Computed values

When Si(100) 2×1 with both atoms of every dimer bearing one H, after 3.4 HF per nm² have adsorbed (surface unit cell of 1.18 nm²) is calculated with r²SCAN+rVV10 (remark: a rebuilt layer, which a real surface needn't reach), the mean Bader charge of added F bonded to 1 Si is -0.87 e and the r(F-Si), average bond length for added F atoms bonded to 1 Si is 1.589 angstrom. When gaseous MnCl2 is calculated with PBE0-D3(BJ), the dipole moment of the molecule, μ is 0.00 D, the HOMO energy, E_HOMO is -8.53 eV, the calculated HOMO/LUMO gap, ΔEH-L is 5.59 eV, the E_ZPVE is 5.9 kJ/mol, the standard-state entropy at 298 K is 292 J/(mol K) and the harmonic frequency of the mode with the highest IR intensity is 489 1/cm. We ran ωB97M-V//ωB97X-D3(BJ) on the reaction B(NCO)3(g) + e⁻ → B(NCO)2⁺(g) + NCO(g) + 2e⁻ (remark: not checked against measurements) and found that its thermodynamic threshold (T = 0 K) is 12.17 eV. When the gas-phase dissociative ionization e⁻ + ZnMe(NSi2H6) → Zn(NSi2H6) + CH3⁺ + 2 e⁻ is calculated with PBE0-D3(BJ)//ωB97X-D3(BJ) (remark: not checked against measurements), the thermodynamic threshold (T = 0 K) is 13.15 eV. When the divacancy in cubic diamond (C) (charge +1, spin 1/2, about Cs symmetry, nucleus: C with 3 C at 1.49 to 1.51 Å, with the most spin, mean of 2 alike) is calculated with PBEsol on HSE06 geometries (remark: may be spin-contaminated), the carbon-13 contact hyperfine coupling is 92.9 MHz, the anisotropic ¹³C HFC A_aniso (A∥ = A_iso + 2A_aniso) is 26.0 MHz and the integrated spin magnetization in the atom's Voronoi volume is 0.248 electrons. We ran r²SCAN+SOC + Boltzmann transport with a constant relaxation time on BaSb3 (C2/m) (r2SCAN structure, axes c < b < a) (remark: the same calculation in r2SCAN missed its lab check on Hall coefficients for a constant mean free path; without dispersion, so weakly bound layers or chains may lie too far apart; the mean Hall coefficient's sign depends on the scattering that is assumed; so anisotropic that a polycrystal's value can lie far from the mean) and found that its orientationally averaged weak-field ordinary Hall coefficient at 295 K is 10.3 ×10⁻¹⁰ m³/C. We ran r²SCAN+rVV10 on tricarbonyl(cycloheptatriene)molybdenum adsorbed on a full inhibitor layer of acetic acid (bound by AcOH + OH* → C2H3O2* + H2O; 5.4 per nm²) on amorphous Al2O3 film surface with an areal OH density of 7.2/nm² (1.11 nm² surface unit cell) (remark: not checked against measurements; one patch of a glass that a learned potential made; the reference layer relaxed to a lower form; the slab has a lower form) and found that its non-dissociative adsorption energy (negative if bound) is -0.74 eV. When the triply charged cation [Bi(NH3)2(H2O)6]³⁺ in water (CN 8 dodecahedron, mult. = 1) is calculated with B3LYP-D4/C-PCM with 12 explicit outer waters, the average Bi–N(NH₃) bond distance is 2.453 angstrom, the ⟨r(Bi–OH2)⟩ is 2.611 angstrom, the number of H-bonds donated to outer-shell waters is 14 and the number of hydrogen bonds accepted from outer-sphere water molecules is 3. When a Zn atom (bonded to 5 O; 3.25 Å from the defect) at an O vacancy (charge 0; the missing O was bonded to 2 In, 1 Ga and 1 Zn; nearest metals In at 1.9 Å, Zn at 2.0 Å, Ga at 2.0 Å, In at 2.1 Å and Zn at 3.3 Å) in amorphous InGaZnO4 is calculated with DFT (r2SCAN) (remark: not checked against measurements; a learned potential made the glass; with the core hole its sign may differ), the initial-state contribution to the Zn 1s binding energy shift from the average over Zn atoms in the defect-free film is 0.07 eV and the initial-state ΔBE(Zn 1s) vs. the same atom without the defect is 0.06 eV. When the complex formed between HfCl4 and HOSiH2OSiH2OH in the gas phase before they react to yield Hf(OSiH2OSiH2OH)Cl3 and HCl (singlet; second reactant: a molecular model of a pair of neighbouring silanols; surface modeled: silica) is calculated with ωB97X-D3(BJ), the entropy difference ΔS vs. free reactants (298 K, 1 bar) is -203.6 J/(mol K), the Hf···O separation in the additional bonding contact between the reactants is 2.32 angstrom, the MBO of the extra Hf–O bond between the two reactants is 0.34 and the sum of Hirshfeld charges on the atoms of the first reactant is -0.31 e. We ran LAK on r²SCAN geometries on an O atom (bonded to 3 In; 2.79 Å from the defect) at interstitial H (charge -1; as a hydroxyl; nearest metals Zn at 2.4 Å, In at 2.6 Å, In at 2.6 Å, In at 3.0 Å and In at 3.0 Å) in amorphous In-Ga-Zn oxide (In:Ga:Zn = 4:2:3) (remark: such values missed their lab check; a learned potential made the glass; it may ionize in a larger cell; metals trap two of the electrons, and in HSE06 such forms are almost never as stable as charge +1; includes a lasting rearrangement of the glass) and found that its C_Q(¹⁷O) is 4.99 MHz. We ran transition-state theory on rev-vdW-DF2//r²SCAN+rVV10 on the reaction MoO2Cl2 → MoO2Cl* + Cl* at a full inhibitor layer of acetylacetone (enol) (bound by Hacac → C5H7O2* + ½ H2; 2.4 per nm²) on bare Pt(111) surface (supercell area 1.67 nm², p_gas = 10 Pa) (remark: not checked against measurements; a higher saddle may lie on the way; an unconfirmed saddle; the inhibitors move aside, over an unknown barrier; with estimated vibrations) and found that its Arrhenius activation energy of the reaction from the adsorbed state at 400 °C is 0.53 eV, its log10 of the first-order rate constant for reaction of the adsorbed species, in s⁻¹, at 400 °C is 9.2, its log10(k_rev/s⁻¹) at 400 °C is 9.2 and its log10 of the forward rate per site in s⁻¹ at 400 °C, ignoring the reverse reaction is 0.0. When antipolar orthorhombic Pbca ZrO2 with a magnesium cation fraction of 3.12% and a compensating oxygen-vacancy concentration of 1.56% of O sites (in-plane lattice fixed to the polar phase's (111) plane at +3% biaxial strain, most stable orientation of this phase, one Zr31MgO63 special quasirandom structure) is calculated with r²SCAN+rVV10, the average Bader charge of Mg is 1.77 e, the average Bader charge of Zr is 2.69 e and the average Bader charge of O is -1.35 e. We ran r²SCAN+rVV10//rev-vdW-DF2 on C adatom on Mo(110) precovered with 12.5 CO per nm² (1.12 nm² surface supercell) (remark: the same calculation in rev-vdW-DF2 missed its lab check on clean surfaces) and found that its reaction energy of formation from gaseous CH4 and gaseous H2 is 1.73 eV and its change in E_ads with respect to the pristine surface (positive = less strongly bound) is 0.79 eV. When the protonolysis reaction WF6(g) + HCOOH(g) → W(HCOO)F5(g) + HF(g) is calculated with PBE0-D3(BJ)//ωB97X-D3(BJ) (ωB97X-V for some structures) (remark: the same calculation in ωB97M-V missed its lab check on activation energies), the activation enthalpy ΔH‡ at 298 K for the singlet pathway from isolated reactants is 57.6 kJ/mol. When CH3O(a) → HCHO(a) + H(a) on CoSi(100)-Co/Si is calculated with harmonic transition-state theory on r²SCAN+rVV10//rev-vdW-DF2 (remark: the same calculation in rev-vdW-DF2 missed its lab check on barriers; the slab's lower magnetic state isn't used), the log10 kb (s⁻¹ per site, unit coverages) at 300 °C is 10.8. We ran DFT (r2SCAN) on silicon substituting for germanium in argutite (GeO2) (charge 0, atom: O with 1 Si at 1.85 Å and 2 Ge at 1.90 Å, 1.8 Å from the defect) and found that its ground-state q_Bader(O) is -1.39 e and its Bader charge difference Δq of O (defective minus pristine crystal) is -0.10 e. We ran a collision-limit estimate on ωB97M(2)//PBE0-D3(BJ) on the gas-phase reaction Ti(SiCl3)Cl3 → TiCl3 + SiCl3 (remark: not checked against measurements) and found that its log10 of an upper bound on the high-pressure rate constant in s⁻¹ at 200 °C is -0.4, its log10 of an upper bound on the high-pressure rate constant in s⁻¹ at 300 °C is 3.2 and its log10 of an upper bound on the high-pressure rate constant in s⁻¹ at 400 °C is 5.7. We ran RPBE on boron substituting for silicon in VSi2 (P6222) (remark: not checked against measurements) and found that its relative formation energy of B (most stable site = 0) under extreme V-rich conditions, at which a native defect forms at no energy cost is 0.00 eV, its relative formation energy of B (most stable site = 0) under extreme Si-rich conditions, at which a native defect forms at no energy cost is 0.82 eV and its ΔEf relative to the most stable B site (midpoint chemical potentials) is 0.01 eV. We ran HSE06 (relaxed in HSE06) on H at an interstitial site in amorphous In-Zn oxide (In:Zn = 1:1 at. ratio) (162-atom supercell, sample 1, EF at the CBM, referenced to ½H2) (remark: a learned potential made the glass; not checked against measurements) and found that its E_f at the most stable site (q = +1) is -1.18 eV and its defect formation energy at the lowest-energy site (q = -1, only the hydride counted for q = -1) is 0.89 eV. We ran rev-vdW-DF2//r²SCAN+rVV10 on the reaction Li(hfac)* → Li vacancy + Li(hfac)(g) at a top Li atom (originally bonded to 5 F) on LiF(100) (surface unit cell of 1.18 nm²) (remark: not checked against measurements) and found that its ΔE_des of the etch product is 2.08 eV. We ran ωB97M-V//ωB97X-D3(BJ) on the gas-phase dissociative electron attachment e⁻ + AsH → As + H⁻ (remark: not checked against measurements) and found that its thermodynamic threshold (T = 0 K) is 2.01 eV. We ran hybrid DFT (HSE06) on a (001) twinning interface in monoclinic HfO2 (remark: not checked against measurements; may depend on the cell's size) and found that its work of separation is 2.71 J/m². We ran B2GP-PLYP-D3(BJ)//ωB97X-D3(BJ) on the gas-phase dissociative ionization e⁻ + Si(nPr)F3 → SiF3⁺ + nPr + 2 e⁻ (remark: not checked against measurements) and found that its thermodynamic threshold (T = 0 K) is 13.23 eV. We ran r²SCAN with HSE06 band edges on chlorine in an interstitial position in sinoite (Si2ON2) (remark: a lower state may be missing) and found that its maximum stable charge state, q_max is 1 e and its lowest stable charge state is -1 e. We ran r²SCAN+rVV10 on the 180° domain wall on (10-10) in wurtzite Al0.833Zn0.083Ti0.083N (the zigzag inversion boundary IDB*, one random arrangement of 216 sites) and found that its mean Al bond length in the bulk-like region of a domain is 1.893 angstrom, its mean Zn bond length in the bulk-like region of a domain is 2.027 angstrom, its mean Ti bond length in the bulk-like region of a domain is 1.923 angstrom, its Al mean bond length (domain wall) is 1.888 angstrom, its Zn mean bond length (domain wall) is 2.038 angstrom and its Ti mean bond length (domain wall) is 1.924 angstrom. When an isolated pair of neutral N and Ar atoms (lowest electronic state found, positive if the Ar end is positive) is calculated with scalar-relativistic r²SCAN, the electric dipole moment μ(r = 0.35 Å) is 0.85 D, the electric dipole moment μ(r = 0.4 Å) is 0.34 D, the electric dipole moment μ(r = 0.45 Å) is -0.67 D, the electric dipole moment μ(r = 0.5 Å) is -2.09 D, the electric dipole moment μ(r = 0.6 Å) is -1.11 D and the electric dipole moment μ(r = 0.7 Å) is -1.01 D. When the reaction Si(CH3)3(N(C(CH3)(NCH(CH3)2))(CH(CH3)2))* → iPr-amd* + Si(CH3)3* on Co(0001) (iPr-amd: N,N'-diisopropylacetamidinate) is calculated with harmonic transition-state theory on optB88-vdW//rev-vdW-DF2 (remark: the same calculation in rev-vdW-DF2 missed its lab check on barriers), the log10 kf(200 °C) in s⁻¹ is -6.1, the log10 kf(300 °C) in s⁻¹ is -3.1, the log10 kf(400 °C) in s⁻¹ is -1.1, the log10 kb (s⁻¹ per site, unit coverages) at 300 °C is -11.2 and the log10 of the reaction probability per incident gas molecule at 300 °C is -11.1. When cubic rock salt GaN:O (O on 12.5% of anion sites) with compensating cation vacancies on 4.17% of cation sites (Ga46N42O6 supercell, zero stress) is calculated with DFT (PBEsol) (remark: the same calculation in HSE06 missed its lab check), the calculated energy band gap (counting any defect levels) is 1.23 eV. We ran DFT (r2SCAN) on AlN (P63mc) (wurtzite, under hydrostatic tensile stress) and found that its change in volume at 0.8% average linear strain is 2.4 %, its change in volume at 2% average linear strain is 6.1 %, its change in volume at 4% average linear strain is 12.5 %, its change in volume at 6% average linear strain is 19.1 %, its change in volume at 8% average linear strain is 26.0 % and its change in volume at 10% average linear strain is 33.1 %. When 4-layer MoSe2 with AbA BcB AbA BcB stacking (stacking read from the bottom up, capitals denote anions, perpendicular displacement field D/ε0, positive from bottom to top, ions clamped) is calculated with rev-vdW-DF2 (remark: not checked against measurements), the calculated bandgap at an external field of -1 V/nm is 0.892 eV, the calculated bandgap at an external field of -0.4 V/nm is 0.934 eV, the calculated bandgap at an external field of 0 V/nm is 0.946 eV, the calculated bandgap at an external field of 0.4 V/nm is 0.940 eV, the calculated bandgap at an external field of 1 V/nm is 0.899 eV and the calculated bandgap at an external field of 2 V/nm is 0.771 eV. We ran transition-state theory on r²SCAN+rVV10 on the reaction AlMe3 → AlMe2* + Me* (dissociative adsorption) on bare Cu(111) (0.88 nm² cell) (remark: this method missed its lab check on barriers) and found that its log10[k(100 °C)/s⁻¹], starting from the adsorbed state is 10.6, its log10[k(200 °C)/s⁻¹], starting from the adsorbed state is 11.1, its log10[k(300 °C)/s⁻¹], starting from the adsorbed state is 11.4 and its log10[k(400 °C)/s⁻¹], starting from the adsorbed state is 11.6.